{"formula": "H abstraction from HCHO* forming HCO* and H* on Ir(111) functionalized with 3.1 acac per nm²", "case": "1.61 nm² cell, acac: acetylacetonate", "xc": "r²SCAN+rVV10//rev-vdW-DF2", "remark": "the same calculation in rev-vdW-DF2 missed its lab check on clean surfaces' barriers; the layer has a lower arrangement that the search missed; the layer rearranges into a higher form than its reference, and a lower one may exist; the search may have missed a lower arrangement of the layer; the saddle is mainly another motion than the bond's breaking; the clean surface's cell may differ in width; the clean surface's value is doubtful", "transition-state energy relative to that on the clean surface, both referenced to the gas phase [eV]": 0.12}
{"formula": "surface reaction MoO₂Br₂_ads → MoOBr₂_ads + O_ads on Mo(110) with 10.7 × 10¹⁴ cm⁻² of preadsorbed CO", "case": "simulation cell of 1.12 nm² in the surface plane", "xc": "optB88-vdW//rev-vdW-DF2", "remark": "the same calculation in rev-vdW-DF2 missed its lab check on clean surfaces' barriers; the saddle has no imaginary mode on a rigid slab; further bonds break past the saddle", "transition-state energy relative to that on the clean surface, both referenced to the gas phase [eV]": 4.48}
{"formula": "NH₃* → NH₂* + H* on Ru(0001) with 3.1 Me-amd per nm²", "case": "1.59 nm² cell, Me-amd: N,N'-dimethylacetamidinate", "xc": "optB88-vdW//rev-vdW-DF2", "remark": "the same calculation in rev-vdW-DF2 missed its lab check on clean surfaces' barriers; the clean surface's cell may differ in width", "transition-state energy relative to that on the clean surface, both referenced to the gas phase [eV]": 0.56}
{"formula": "ALD surface step RhCl(CO)₂* + Si* → Rh(CO)₂* + SiCl* on Rh(211) with 3.7 nm⁻² of preadsorbed Si", "case": "simulation cell of 1.07 nm² in the surface plane", "xc": "rev-vdW-DF2", "remark": "this method missed its lab check on clean surfaces' barriers; the clean surface's value is doubtful", "transition-state energy relative to that on the clean surface, both referenced to the gas phase [eV]": -0.31}
{"formula": "the reaction SiCl4* → SiCl3* + Cl* on Si-terminated Mo3Si(110) precovered with 5.9 Si per nm²", "case": "1.35 nm² cell", "xc": "optB88-vdW//rev-vdW-DF2", "remark": "the same calculation in rev-vdW-DF2 missed its lab check on clean surfaces' barriers; the clean surface's value is doubtful; it binds differently on the clean surface", "transition-state energy relative to that on the clean surface, both referenced to the gas phase [eV]": 0.79}